Formula	Case	Method	Remark	Result
clean Ge(100)-p(2×2) with buckled dimers	surface Ge atom (bonded to 3 Ge, and to Cl of the adsorbate; 0.5 Å below the adsorbate-free surface's top heavy atom) beside reacted SiCl4 (split into Cl3Si (on Ge) and Cl (on Ge)), coverage 0.78 per nm²	HSE06 ΔSCF on r2SCAN+rVV10 geometries	its lab check passed, but had no case like this; a 3p hole stands in for the 3d one; other products may be lower	Ge 3d5/2 XPS peak position on a binding-energy scale zeroed at the adsorbate-free surface's vacuum level and calibrated with one measured line 34.35 eV; Ge 3d5/2 binding energy shift relative to the substrate peak 0.52 eV
Si$_{0.5}$Ge$_{0.5}$(100)(2×1) surface with one chlorine atom bonded to each end of every dimer	surface Ge atom (bonded to Cl, 2 Ge and Si; 2.0 Å below the surface's top heavy atom)	PBEsol ΔSCF on r2SCAN+rVV10 geometries	one random arrangement of the alloy; a 3p hole stands in for the 3d one	binding energy E$_{b}$ of the germanium 3d5/2 level with respect to the vacuum level on a scale anchored to one measured peak 35.46 eV; Ge 3d5/2 binding energy shift relative to the substrate peak 0.50 eV